Computed values

| Crystal | Theory | Remark | ΔEr (each adsorbed species calculated separately) [eV] |
|---|---|---|---|
| the reaction (EtCp)* + O* → cyclo[C(CHCH3)CHCHCHCH]* + OH* on Rh(111) | r2SCAN+rVV10//rev-vdW-DF2 | not checked against measurements; the slab's lower magnetic state isn't used | -0.27 |
| dissociation step *CH2CNCH2 → *CH2N + *CH2C on the Al-terminated (001) facet of theta-phase CuAl2 | optB88-vdW//rev-vdW-DF2 | not checked against measurements; the surface itself rearranges | 0.04 |